DFT results

Task: estimate the r²SCAN+rVV10 result for the reaction HfCl4 → HfCl3* + Cl* on bare amorphous Al2O3 substrate (1.11 nm² cell) (remark: this method missed its lab check on barriers; one patch of a glass that a learned potential made).
Answer: activation barrier (from the adsorbed state) 0.47 eV and transition-state energy (relative to the separated reactants) -2.61 eV

Task: estimate the HSE06 on r²SCAN geometries result for the threading edge (a-type) dislocation in AlN [P63mc] (Burgers vector 1/3⟨11-20⟩, line along [0001], glide plane (1-100), core structure: 5/7 ring, dipole array with cores 18 Å apart) (remark: this method missed its lab check).
Answer: highest filled level above the bulk valence band (with a bulk gap of 5.59 eV) 2.86 eV and lowest empty level above the bulk valence band (with a bulk gap of 5.59 eV) 5.31 eV

Q: What does ωB97M-V/SMD//B3LYP-D4 give for the first intermediate in the aqueous cleavage of the Si-N bond of Si(OPO(OH)2)(OH)2-NHSiH3 (a cluster model of nitride in phosphoric acid) by acid hydrolysis with H3O⁺ (3 further explicit waters, etchant at 1 mol/L, associative path; at this point: adduct)?
A: The Si-N Wiberg bond order (bond to the leaving group) is 0.47, the intrinsic atomic orbital charge on the central Si is 1.88 e and the intrinsic atomic orbital charge on the leaving N is -0.94 e.

Task: estimate the ωB97M-V//ωB97X-D3(BJ) result for gaseous Hf(NMe2)3(OH) (name: tris(dimethylamido)(hydroxo)hafnium) (remark: not checked against measurements).
Answer: vertical ionization energy 7.81 eV and adiabatic ionization energy 7.09 eV

Task: estimate the HSE06 hybrid DFT result for substitutional Cd on the Si site in α-quartz silicon dioxide (net spin 1 μB at charge -1 and 0 μB at charge -2) (remark: such energies were too low in their lab check).
Answer: vertical emission energy if radiative (electron capture at charge -1) 3.00 eV, vertical photoionization energy (electron release from charge -2) 5.50 eV, vertical emission energy if radiative (hole capture at charge -2) 2.32 eV and vertical photoionization energy (hole release from charge -1) 4.82 eV

Q: What does optB88-vdW//rev-vdW-DF2 give for C2H2 on Rh(111) (remark: the same calculation in rev-vdW-DF2 missed its lab check)?
A: The adsorption energy (negative if bound) is -2.71 eV and the formation energy (against CH4(g) and H2(g)) is 1.72 eV.

Q: What does LAK ΔSCF on r²SCAN geometries give for an In atom (neighbours O at 2.10, 2.10, 2.12, 2.17 and 2.21 Å; nearest metal In at 3.17 Å; 2.52 Å from the defect) at an O vacancy (charge +2; the missing O was bonded to 3 In and 1 Ga; nearest metals Ga at 1.9 Å, In at 2.3 Å, In at 2.5 Å, In at 2.5 Å and In at 3.4 Å) in In-Ga-O in the amorphous phase (In:Ga at. ratio 3:1) (remark: not checked against measurements; a learned potential made the glass; includes a lasting rearrangement of the glass; without the cell's charged background, about 0.2 eV higher per unit of positive charge)?
A: The core-level In 3d binding-energy shift (relative to its element's mean in the defect-free film) is 0.16 eV.

Task: estimate the r²SCAN-D4//ωB97X-D3(BJ) result for bond scission in a free Rh(PF3)3 molecule to form Rh(PF3)2 and PF3 (remark: not checked against measurements).
Answer: bond dissociation energy at 0 K 1.52 eV